When GeCl4 adsorbate on a distorted, bare cubic TaN(100) slab (coverage 0.65 per nm², intact) is calculated with rev-vdW-DF2 (remark: the same calculation in r2SCAN+rVV10 missed its lab check; partly dissociated, with a bond stretched by over 18%; the thin slab distorts; the surface is metastable, as it has a lower form; at best metastable, as a reacted form is lower in r2SCAN+rVV10), the adsorption energy (negative if bound) is -5.88 eV. We ran PBEsol on r2SCAN geometries on W-site Al in amorphous WN (mean over sites) (remark: not checked against measurements; a learned potential made the glass; only 2 sites gave a value; sites were chosen for an easy hop of the host's atom) and found that its barrier to hop into a neighbouring W vacancy is 0.17 eV.